Computed values

formula	space group	theory	calculated lowest direct bandgap [eV]
orthorhombic ordered Ge0.4Si0.6	Imm2, orthorhombic	HSE06 hybrid DFT	0.960